| Compound | Symmetry | System | Functional | Remark | Result |
|---|---|---|---|---|---|
| tetragonal Al2Cu | I4/mcm | isolated 1.84 nm thick (110) slab, [001] transport at 300 K, 17-atomic-layer slab with two Al-terminated surfaces, each cleaved 1.35 Å above the underlying Al layer, top side carrying an ordered H adlayer of 4.9 × 10¹⁴ atoms/cm² | r2SCAN meta-GGA | not checked against measurements | ballistic conductance per width (Fermi level shifted by -0.2 eV) 15.5 G₀/nm; ballistic conductance per width (Fermi level shifted by -0.1 eV) 15.7 G₀/nm; ballistic conductance per width (Fermi level shifted by +0.1 eV) 16.5 G₀/nm; ballistic conductance per width (Fermi level shifted by +0.2 eV) 15.4 G₀/nm |
| cubic Mo | Im-3m | isolated 1.37 nm thick (111) slab, 15 monolayers, 300 K, transport along [1-21] | RPBE on rescaled r2SCAN geometries | not checked against measurements | ballistic conductance per width 9.10 G₀/nm; ballistic conductance per cross-sectional area 0.513 ×10¹⁵ S/m²; ratio to the bulk's ballistic conductance per area 0.424; ratio to the bulk's conductivity (at the same constant relaxation time) 0.145 |
| MoP | P-6m2 | free-standing 1.11 nm thick (0001) film, 7 atomic layers, both faces Mo-terminated, with 5.5 F atoms/nm² adsorbed in an ordered layer on the top face, 300 K, current along [11-20] | r2SCAN meta-GGA | not checked against measurements; magnetic here, unlike the bulk, perhaps spuriously; functionals differ widely on its moments | ballistic conductance per width (Fermi level shifted by -0.2 eV) 8.65 G₀/nm; ballistic conductance per width (Fermi level shifted by -0.1 eV) 7.88 G₀/nm; ballistic conductance per width (Fermi level shifted by +0.1 eV) 6.41 G₀/nm; ballistic conductance per width (Fermi level shifted by +0.2 eV) 6.68 G₀/nm |
| cubic Ir | Fm-3m | isolated 1.78 nm thick (111) slab, 8 monolayers, 300 K, transport along [1-21] | RPBE on rescaled r2SCAN geometries | not checked against measurements | ballistic conductance per width 38.0 G₀/nm; ballistic conductance per cross-sectional area 1.64 ×10¹⁵ S/m²; ratio to the bulk's ballistic conductance per area 0.830; ratio to the bulk's conductivity (at the same constant relaxation time) 0.711 |
| Cu | Fm-3m | free-standing 1.77 nm thick (110) film, 14 atomic layers, 300 K, current along [001] | r2SCAN meta-GGA | not checked against measurements | ballistic conductance per width 22.1 G₀/nm; ballistic conductance per cross-sectional area 0.969 ×10¹⁵ S/m²; ratio to the bulk's ballistic conductance per area 0.875; ratio to the bulk's conductivity (at the same constant relaxation time) 0.789 |
| NiAl | Pm-3m | free-standing 3.04 nm thick (110) film, 15 atomic layers, with 8.6 O atoms/nm² adsorbed in an ordered layer on the top face, 300 K, current along [1-10] | RPBE on rescaled r2SCAN geometries | not checked against measurements | ballistic conductance per width (Fermi level shifted by -0.2 eV) 22.8 G₀/nm; ballistic conductance per width (Fermi level shifted by -0.1 eV) 23.4 G₀/nm; ballistic conductance per width (Fermi level shifted by +0.1 eV) 24.9 G₀/nm; ballistic conductance per width (Fermi level shifted by +0.2 eV) 24.7 G₀/nm |
| cubic AlRh | Pm-3m | isolated 1.04 nm thick (100) slab, thickness 7 atomic layers, two Al-terminated surfaces, T = 300 K, I ∥ [010] | PBEsol on rescaled r2SCAN geometries | not checked against measurements; the relaxation wasn't fully converged; functionals differ widely on its moments | ballistic conductance per width 11.2 G₀/nm; ballistic conductance per cross-sectional area 0.836 ×10¹⁵ S/m²; ratio to the bulk's ballistic conductance per area 1.73; ratio to the bulk's conductivity (at the same constant relaxation time) 1.03; share of the ballistic conductance in the majority spin channel 56 % |
| Ta | Im-3m | free-standing 1.17 nm thick (110) film, 5 atomic layers, 300 K, current along [001] | r2SCAN meta-GGA | not checked against measurements | ballistic conductance per width (Fermi level shifted by -0.2 eV) 26.2 G₀/nm; ballistic conductance per width (Fermi level shifted by -0.1 eV) 24.8 G₀/nm; ballistic conductance per width (Fermi level shifted by +0.1 eV) 23.1 G₀/nm; ballistic conductance per width (Fermi level shifted by +0.2 eV) 22.5 G₀/nm |